| formula | space group | case | theory | result |
|---|---|---|---|---|
| manganese iron boride MnFeB₈ | P2/m | (110) slab, film 5.0 angstroms in thickness | DFT (PBE) | mean density of states in a window of roughly ±0.2 eV centred on EF 0.206 states/eV per atom; spin polarisation in the vicinity of the Fermi level 1.49 %; maximum local spin moment 0.520 μ_B |
| (001)-oriented arsenopyrite-type CoSb₂ surface | - | film 11.7 angstroms in thickness | DFT (PBE) | E_surf 0.8 J m⁻² |